First-principles data

When C_Si-C_Si in beta-silicon carbide (3C polytype, charge +1, spin 1/2, about Cs symmetry, nucleus: Si with 4 C at 1.88 to 1.92 Å, 4.3 Å from the atom with the most spin) is calculated with PBEsol on HSE06 geometries (remark: the isotropic part lacks core polarization), the isotropic ²⁹Si hyperfine coupling a is -12.3 MHz and the axial ²⁹Si hyperfine coupling b (A∥ = a + 2b) is -2.08 MHz.